Pb2TiBaO6 [P4mm] by PBEsol → electron band mass 0.25 mₑ
Bi2RbCsO5 [P1] by WC → electron band mass 1.38 mₑ
RhRb3H6 [Fm-3m] by LDA → electron band mass 0.52 mₑ
Ruddlesden-Popper distrontium titanate by mBJ (remark: doubtful) → electron band mass 0.80 mₑ
C8H6Te2 [P2_1/c], pressure: 0.5 GPa by HSE06+D3 → electron band mass 1.83 mₑ
C6H16B2Cl4N2 [P-1], +1.5% biaxial strain in the (001) plane by r2SCAN+D3(BJ)-ATM → electron band mass 1.09 mₑ
RbAgC2 [P42/mmc] by r2SCAN → electron band mass 0.41 mₑ
Al4BSb5 [I-4m2] by LAK → electron band mass 0.16 mₑ
Zn2Cd5Se7 [R3m], +1.5% equibiaxial strain in (0001), other strain components zero by PBEsol → electron band mass 0.05 mₑ
Ga2Se3 (gallium sesquiselenide) [P6_1], +1% equibiaxial strain in (10-10), other strain components zero by r2SCAN → electron band mass 0.18 mₑ
SrS (strontium monosulfide) [Pm-3m] by AM05 → electron band mass 0.34 mₑ
Y4N2STeSe [P-1], P-1 ordered phase, 80% dissimilar pairs by r2SCAN → electron band mass 0.70 mₑ
YSc2AlN4 [Pmmm] by r2SCAN → electron band mass 0.30 mₑ
ordered Mg0.5Cd0.25Zn0.25O [P3m1], (0001) in-plane biaxial strain of +1.2% by optPBE-vdW → electron band mass 0.26 mₑ
ordered Ga0.2Al0.8As0.8Sb0.2 [Imm2], (001) in-plane biaxial strain of +0.75% by PBEsol → electron band mass 0.12 mₑ
ScGe3O6H3 [R3m], at 6 GPa by BLYP → electron band mass 0.72 mₑ